Calculated properties

When the recoil ejection of SiF from the surface of SiO₂(101) (α-cristobalite) with 4.9 single silanols/nm², post-modified with 0.6 HF/nm² (COM kick to SiF along the outward normal, 3 Si-O bonds to slab, group's Si at depth 3.13 Å from topmost atom, A_cell = 1.63 nm², T = 0 K) is calculated with r2SCAN+rVV10 on r2SCAN geometries (remark: not checked against measurements), the frozen-fragment dissociation energy for loss of neutral SiF is 16.46 eV. We ran r2SCAN ΔSCF on r2SCAN+rVV10 geometries on a Si atom (in H8NSi3; bonded to 3 H and N, and to Cu of the surface) of reacted trisilylamine (split into H8NSi3 (on Cu) and H (on Cu)) on clean Cu(100) surface (adsorbed at an areal density of 0.99/nm²) (remark: not checked against measurements; other products may be lower) and found that its Si 2p3/2 CLS (reference: Si bonded to 3 H and N in SiH₃(NSi₂H₆) gas, WF of the adsorbate-free surface added) is -1.46 eV, its initial-state part of the Si 2p3/2 shift (relative to Si bonded to 3 H and N in gaseous SiH3(NSi2H6), after adding the adsorbate-free surface's work function) is 1.19 eV and its final-state (screening) part of the Si 2p3/2 shift (relative to Si bonded to 3 H and N in gaseous SiH3(NSi2H6), after adding the adsorbate-free surface's work function) is -2.65 eV. We ran HSE06-D3(BJ)//r2SCAN+rVV10 with a CCSD(T) cluster correction on the etch step (*N)Si(OH)3 + H2O(g) → *NH + Si(OH)4(g) (H2O breaking the last Si-N back bond; once the site has reacted with 2 H2O) on amorphous Si3N4 with 4.3 NH2 and 4.3 NH per nm² (at the Si that starts bonded to O at 1.62, O at 1.64, O at 1.64 and N at 1.75 Å, whose 1.75 Å bond breaks, 1.16 nm² cell) (remark: not checked against measurements; one patch of a glass that a learned potential made; one site of one small amorphous model; the surface is metastable, as it has a lower form) and found that its binding energy of the reactant to the surface (negative if bound) is -0.56 eV. We ran PBE0-D4//rev-vdW-DF2 on the sublimation 1/3 Al3(C6H18PSi2)3H6(s) → AlC6H20PSi2(g) (C6H18PSi2 has SMILES C[Si](C)(C)[P-][Si](C)(C)C) (molecular crystal, space group P63) (remark: the same calculation in rev-vdW-DF2 missed its lab check on differences between like compounds) and found that its ΔE_sub (static, no vibrations) is 185.4 kJ/mol and its subl. enthalpy (298 K) is 179.1 kJ/mol. We ran RPBE on rescaled r2SCAN geometries on decohesion at a (111) layer of copper atoms substituting for iridium in iridium (Fm-3m) (Γ_Cu = 3.91 nm⁻² (1 per 4 primitive 2D cells), cell charge q = 0, cleaved between atomic planes spaced by 2.22 Å) (remark: the same calculation in r2SCAN missed its lab check) and found that its segregation energy per Cu atom from the bulk to the relaxed fracture surface (negative for an embrittler) is -0.24 eV and its relaxed (W_sep − W_sep,pure)/W_sep,pure is -3.6 %. We ran rev-vdW-DF2 on the reaction Hf(N(CH3)2)4(NH)* → Hf(N(CH3)2)3(NH)* + N(CH3)2* on Hf/N-terminated HfN(100) (remark: this method missed its lab check) and found that its activation energy from the adsorbed reactant is 0.61 eV. We ran rev-vdW-DF2 on CH3CH2CHC adsorbed on Si-terminated HfSi(210) (axes b < c < a) and found that its Bader net charge Q_ads is -1.40 e, its ΔΦ_ads at an area of 1.07 nm² per adsorbate is -0.34 eV and its largest harmonic frequency of the adsorbed species is 3018 cm⁻¹. We ran r2SCAN on an O atom (bonded to 1 Ga and 2 Zn; 3.65 Å from the defect) at an O vacancy holding one H (charge +1; as H on metal; the missing O was bonded to 1 Ga and 2 Zn; nearest metals Ga at 1.8 Å, Zn at 1.9 Å, Zn at 2.6 Å, Zn at 3.4 Å and Ga at 3.4 Å) in amorphous Ga-Zn-O with Ga:Zn = 1:2 (remark: not checked against measurements; a learned potential made the glass; without the cell's charged background, about 0.2 eV higher per unit of positive charge; with the core hole its sign may differ) and found that its initial-state O 1s binding energy relative to the average for oxygen in the defect-free film is 0.20 eV and its initial-state O 1s core-level binding energy shift relative to the same atom in the defect-free structure is 0.07 eV. When Sb-site-doped InSb (F-43m) with 4.5×10²⁰ S atoms per cm³ (3.12% of that sublattice) (ordered neutral dopants, r2SCAN+rVV10 lattice parameters of the pristine host, spin-orbit coupling neglected) is calculated with r2SCAN (remark: not checked against measurements), the Fermi-surface band velocity as a fraction of the undoped band's, corrected for folding by the dopant superlattice is 0.99, the unfolded spectral weight at the Fermi level is 90 %, the S contribution to the band at the Fermi level is 3.6 % and the site-projected band weight at the Fermi surface (replaced atom, before doping) is 1.4 %. We ran ωB97M-V//ωB97X-D3(BJ) on the gas-phase silylation Sc(acac)3 + SiH4 → Sc(SiH3)(acac)2 + Hacac (Hacac: acetylacetone (enol), acac: acetylacetonate) (remark: not checked against measurements; the saddle lies below the separated products) and found that its activation enthalpy at 298 K relative to the separated reactants on the singlet surface is 206.5 kJ/mol. We ran r2SCAN with HSE06 band edges on interstitial Ni in rhombohedral LAO (R-3c) (remark: a lower state may be missing; less sure for a partly filled d or f shell; r2SCAN misplaces the host's 4f levels; the host's gap may be too narrow) and found that its (+1/+2) CTL above the VBM is 2.56 eV, its (+1/+2) CTL below the CBM is 2.76 eV, its (0/+1) CTL above the VBM is 4.52 eV and its (0/+1) CTL below the CBM is 0.80 eV. We ran DD-PBE0 on HSE06 geometries on a Tc-on-Si substitution in 4H-silicon carbide (4H polytype, charge +1, spin 1, on the quasi-cubic site of Si, about C3v symmetry, nucleus: Si with 4 C at 1.87 to 1.91 Å, 3.09 Å from the atom with the most spin, mean of 3 alike) and found that its spin-up minus spin-down electron count in the atom's Voronoi cell is 0.020 electrons. When the reactant complex (RC) of the protolysis HfI₄(g) + CH₃SH(g) → Hf(CH₃S)I₃(g) + HI(g) (2S+1 = 1) is calculated with ωB97X-D3(BJ), the entropy relative to the separated reactants at 298 K and 1 bar is -147.0 J/(mol K) and the Hirshfeld group charge Q of the atoms originating from the first reactant is -0.21 e. When a single Al adatom on monolayer h-BN under 1.5% of biaxial tension is calculated with rev-vdW-DF2 (remark: the same calculation in r2SCAN+rVV10 missed its lab check on barriers), the minimum activation energy for surface diffusion by hopping is 0.045 eV. When a shorted capacitor of polar (Pca21) Hf0.5Zr0.5O2 (001) between Mo(110) electrodes (8 cation planes thick, ordered alloy, bcc Mo strained to fit the film, single domain, polarization counted from cubic fluorite, with Ge in place of all the outermost cations at its top interface, polarized toward the top interface) is calculated with PBEsol on r2SCAN+rVV10 geometries (remark: not checked against measurements; an interface reacted), the electron barrier shift ΔΦ_e at the upper interface (nonstoichiometric minus stoichiometric) is -0.37 eV. When O vacancy with added H near the amorphous La₂O₃/amorphous SiO₂ interface (in the amorphous La₂O₃, 3.1 Å away from interface 1) is calculated with HSE06 (remark: one site in one model; a metastable level; the glass itself may hold the carrier; the passivant doesn't stay bonded at the defect; includes a wider rearrangement of the stack; its depth differs with its charge; this method missed its lab check), the E(+3/+2) − E_V, with E_V of amorphous La₂O₃ is 3.93 eV. When interstitial Mo in wurtzite GaN (P63mc) (charge +3, spin 3/2, about Cs symmetry, nucleus: N with 4 Ga at 2.02 to 2.07 Å and 1 Mo at 2.19 Å, 2.19 Å from the atom with the most spin, mean of 2 alike) is calculated with r2SCAN on HSE06 geometries, the quadrupolar coupling constant C_Q for nitrogen-14 is -0.40 MHz and the spin-up minus spin-down electron count in the atom's Voronoi cell is 0.111 electrons. When the band of the Ge-P stretch of PH2 bonded to Ge (one mode per cell) at the reacting site after the step PH3(g) → PH2* + H* (at two bonded surface atoms (bare Ge and bare Ge)) on otherwise hydrogen-covered germanium (110) face (A_cell = 1.4 nm²) is calculated with PBEsol (remark: another conformer than in r2SCAN+rVV10; the product may have lower forms), the mean internuclear distance r of the bonds taking part in the stretch is 2.339 Å. When a F–F defect pair (F(O)–F(O)) in rutile titanium dioxide (charge 0, spin 1, about C2 symmetry, nucleus: Ti with 6 O at 1.87 to 2.03 Å, 2.87 Å from the atom with the most spin, mean of 2 alike) is calculated with DD-PBE0 on HSE06 geometries (remark: hardly checked against measurements for such a metal; the orbital term is left out, and may be large), the ⁴⁷Ti anisotropic hyperfine coupling b (A∥ = a + 2b) is -0.75 MHz. We ran r2SCAN+rVV10 on single-layer PtSe₂ stacked on polar single-layer CuBiP₂S₆ ((√3×√3)R30° on (1×1), polar layer strained to fit, with PtSe₂ on its Cu-bearing face and its dipole pointing toward that face) (remark: not checked against measurements) and found that its valence band maximum relative to the vacuum above (at 0.40 of the way from Γ to M in the supercell's folded zone) is -5.872 eV, its contribution of layer 1 from the bottom to the valence band maximum is 28 %, its contribution of layer 2 from the bottom to the valence band maximum is 72 %, its conduction band minimum relative to the vacuum above (at 0.71 of the way from Γ to K in the supercell's folded zone) is -4.378 eV, its layer-projected weight of the conduction band minimum (CBM) on layer 1 from the bottom is 6 % and its layer-projected weight of the conduction band minimum (CBM) on layer 2 from the bottom is 94 %. We ran PBEsol + non-self-consistent spin-orbit coupling on rescaled r2SCAN geometries on a freestanding (110) thin film (t = 4.94 nm) of tungsten (Im-3m) (22 atomic layers thick, [001] transport direction, T = 300 K) (remark: not checked against measurements) and found that its width-normalised Sharvin conductance G_Sh/W is 59.2 G₀/nm, its area-normalized ballistic conductance is 0.934 ×10¹⁵ S/m², its Sharvin conductance per unit area relative to the bulk value is 1.05 and its (σ/τ)/(σ/τ)_bulk at equal constant τ is 0.954. We ran B3LYP-D4/C-PCM with no outer waters on [Hf(C₃H₂O₄)₂(OH)₂]2- in aqueous media (octahedral, singlet, ligand bound by 4 carboxyl O; ligand, in any protonation state: malonate) and found that its highest harmonic vibrational frequency is 3850 cm⁻¹. When a gain peak (mostly the C-C stretch of CH bonded to two C and Ru; the 2nd highest in wavenumber of 3 such) in the infrared difference spectrum (after less before, reacting groups only, field normal to the surface, 20 cm-1 line width) of the step RuCp2 → C10H9Ru* + H* (RuCp2 dissociates at a C-H bond of a ring) on bare Ru(0001) (1.0 nm² cell) is calculated with r2SCAN+rVV10 (remark: such values missed their lab check in r2SCAN+rVV10; the product may have lower forms), the vibrational frequency in the harmonic approximation is 1124 cm⁻¹. We ran r2SCAN on a H–B defect pair (Hᵢ–B(Si)) in hafnon (hafnium silicate) (charge 0, atom: O with 1 H at 0.97 Å, 2 Hf at 2.10 to 2.21 Å and 1 B at 2.26 Å, 1.0 Å from the defect) and found that its O Bader charge q (ground state) is -1.32 e and its Δq_Bader(O) relative to the pristine bulk is 0.16 e. We ran PBEsol ΔSCF on r2SCAN+rVV10 geometries on a surface O atom (bonded to H and Hf, and to Ir of the adsorbate; 0.1 Å above the adsorbate-free surface's top heavy atom) beside the adsorbed product of the step O-H* + Ir(acac)3 → O-Ir(acac)2* + Hacac on hydroxyl-covered monoclinic HfO₂(-111) with OH densities of 2.3 nm⁻² (terminal) and 2.3 nm⁻² (bridging) (adsorbed at an areal density of 0.76/nm²) (remark: its lab check passed, but had no case like this; the product may have lower forms) and found that its O 1s binding energy (referenced to the vacuum level of the adsorbate-free surface, calibrated to one measured line) is 536.71 eV and its O 1s CLS relative to the substrate component is 1.36 eV. When a surface Si atom (bonded to Si and 2 Ge, and to Cl of the adsorbate; 0.7 Å below the adsorbate-free surface's top heavy atom) beside intact adsorbed ZrCl4 on clean p(2×2)-reconstructed Si₀.₅Ge₀.₅(100) surface with asymmetric dimers (adsorbed at an areal density of 0.82/nm²) is calculated with r2SCAN+rVV10 (remark: one random arrangement of the alloy), the bond length d(Si-Si) is 2.33 Å, the smallest bonded Si–Ge distance is 2.39 Å, the maximum bond distance r_max(Si–Ge) is 2.47 Å and the Si–Cl(ads) bond length is 2.26 Å. When the gas-phase ligand exchange Rh(MeCp)(chd) + AlCl3 → Rh(chd)Cl + Al(MeCp)Cl2 (chd: 1,3-cyclohexadiene) is calculated with ωB97X-D3(BJ), the entropy of the singlet transition state for step 1 of 2 relative to the separated reactants at 298 K and 1 bar is -188.5 J/(mol K) and the ZPE(TS) − ΣZPE(separated reactants) for step 1 of 2 on the singlet path is 1.0 kJ/mol. We ran TASK on an O vacancy near the interface of amorphous SiO2 on β-Ga2O3(010) (3.1 Å into the amorphous SiO2 from interface 1, at a site bonded to 2 Si) (remark: one site in one model; a nearby site is lower; a lower state of another sort isn't counted; the same calculation in HSE06 missed its lab check) and found that its defect transition energy (+2/0) measured upward from the top of the β-Ga₂O₃ valence band is 1.27 eV. We ran ωB97X-D3(BJ) on the TS of the addition channel leading to W(OH)(SH)Cl₄ in the gas-phase reaction of WOCl₄ with H₂S (on the singlet potential energy surface) and found that its length of the H-S bond being cleaved is 1.71 Å, its Mayer bond order (MBO) of the H–S bond being broken is 0.45, its interatomic distance R(W-S) of the incipient bond is 2.59 Å, its Mayer bond order of the forming W-S bond is 0.74, its interatomic distance R(H-O) of the incipient bond is 1.17 Å and its Mayer bond order of the forming H-O bond is 0.49. We ran r2SCAN on an In atom (with a share of the trapped electrons; neighbours O at 2.14, 2.21, 2.22 and 2.36 Å; H at 1.96 Å; nearest metal Zn at 2.80 Å; 1.93 Å from the defect) at an O vacancy with one H 2.2 Å away (charge -1; as H on metal; the missing O was bonded to 2 In and 1 Ga; the metals nearest to the vacant site are In at 1.4 Å, In at 1.9 Å, Ga at 2.9 Å, Zn at 3.0 Å and Ga at 3.1 Å) in low-density a-InGaZnO₄ (ρ = 5.53 g/cm³) (remark: a learned potential made the glass; it may ionize in a larger cell; metals trap two of the electrons, and in HSE06 such forms are almost never as stable as charge +1) and found that its excess s-electron population in the atomic sphere over that of the same atom in the absence of the defect is 0.06. We ran rev-vdW-DF2//r2SCAN+rVV10 on the reaction BH2* → BH* + H* (decomposition of an adsorbed fragment; the group's H moves to a surface Si atom that is three or more bonds from its site, and its B atom bonds to a surface Si atom that is two bonds from its site) at two neighbouring rebonded atoms at a step's foot (Si-BH2 and Si-H) on otherwise bare Si(001)-2×1 surface with rebonded SB-type steps (lateral cell area of 4.73 nm²) (remark: r2SCAN+rVV10 missed its lab check on barriers; a bare dimer is flat rather than buckled in some state; a spin crossing wasn't calculated; its electronic state is in doubt; the steps were kept buckled, though a level form with spins is lower in some methods; the surface rearranged as it relaxed) and found that its activation energy barrier (E_a) is 2.17 eV and its ΔE‡_rev is 2.41 eV. When Nb on Ge's site in Ge4SeS3 (P-1) (an ordered alloy, on the 2i site with 3 S neighbours at a mean 2.44 Å) is calculated with r2SCAN+rVV10 with HSE06 band edges (remark: unreliable, as a larger cell changes the relaxation energy greatly), the reorganisation energy λ for electron capture by a centre of charge +1 is 0.43 eV and the average phonon energy for electron capture in charge state +1 is 16 meV.